Simulation summary

Calculations on the reaction O-H* + SiH2I2 → O-SiHI2* + H2 on methylated amorphous SiO<sub>2</sub> as a model for SiOCH, with 2.8 Si–CH<sub>3</sub> nm⁻² and 1.4 OH nm⁻² (supercell area of 1.45 nm²) with optB88-vdW//r2SCAN+rVV10 (remark: r2SCAN+rVV10 missed its lab check on barriers; one patch of a glass that a learned potential made; the slab may have a lower form) yield an activation barrier relative to the adsorbed state of 1.59 eV and a saddle-point energy relative to the isolated reactants of 0.81 eV.

Calculations on the gas-phase dissociative electron attachment e⁻ + ScEtCl2 → ScCl2 + C2H5⁻ with CCSD(T)//ωB97X-D3(BJ) (remark: not checked against measurements) yield a reaction threshold energy from thermochemistry at 0 K of 3.46 eV.